Computed values

[r²SCAN] Fe5Co4 (I4/mmm, tetragonal) (remark: metallic, and in good metals electrons carry most of the heat): K/G = 1.80, v_l = 6.44 km s⁻¹, shear wave velocity = 3.64 km s⁻¹, mean acoustic wave velocity = 4.05 km s⁻¹, Debye temperature = 535 K, minimal lattice thermal conductivity (k_min) = 1.5 W m-1 K-1
[r²SCAN] Sr5LaZn6 (Cmmm) (remark: metallic, and in good metals electrons carry most of the heat): K/G = 1.50, v_l = 3.56 km s⁻¹, shear wave velocity = 2.11 km s⁻¹, mean acoustic wave velocity = 2.34 km s⁻¹, Debye temperature = 227 K, minimal lattice thermal conductivity (k_min) = 0.46 W m-1 K-1
[r²SCAN] LaRuIrP2 (I-4m2, tetragonal) (remark: metallic, and in good metals electrons carry most of the heat): K/G = 2.89, v_l = 4.67 km s⁻¹, shear wave velocity = 2.27 km s⁻¹, mean acoustic wave velocity = 2.55 km s⁻¹, Debye temperature = 290 K, minimal lattice thermal conductivity (k_min) = 0.75 W m-1 K-1
[r²SCAN] Sr2InRuO6 (P21/c): K/G = 2.26, v_l = 6.40 km s⁻¹, shear wave velocity = 3.38 km s⁻¹, mean acoustic wave velocity = 3.77 km s⁻¹, Debye temperature = 478 K, minimal lattice thermal conductivity (k_min) = 1.3 W m-1 K-1
[r²SCAN] CaAgF4 (I4/mcm, tetragonal): K/G = 2.30, v_l = 5.31 km s⁻¹, shear wave velocity = 2.79 km s⁻¹, mean acoustic wave velocity = 3.12 km s⁻¹, Debye temperature = 388 K, minimal lattice thermal conductivity (k_min) = 1.1 W m-1 K-1
[r²SCAN] Ti2Cu3Al (P63/mmc, hexagonal) (remark: metallic, and in good metals electrons carry most of the heat): K/G = 1.89, v_l = 6.19 km s⁻¹, shear wave velocity = 3.45 km s⁻¹, mean acoustic wave velocity = 3.84 km s⁻¹, Debye temperature = 476 K, minimal lattice thermal conductivity (k_min) = 1.3 W m-1 K-1
[r²SCAN] hieratite (K2SiF6): K/G = 2.09, v_l = 3.79 km s⁻¹, shear wave velocity = 2.05 km s⁻¹, mean acoustic wave velocity = 2.28 km s⁻¹, Debye temperature = 279 K, minimal lattice thermal conductivity (k_min) = 0.74 W m-1 K-1
[r²SCAN] GaAl (P-1, triclinic) (remark: metallic, and in good metals electrons carry most of the heat): K/G = 5.13, v_l = 4.37 km s⁻¹, shear wave velocity = 1.72 km s⁻¹, mean acoustic wave velocity = 1.95 km s⁻¹, Debye temperature = 228 K, minimal lattice thermal conductivity (k_min) = 0.67 W m-1 K-1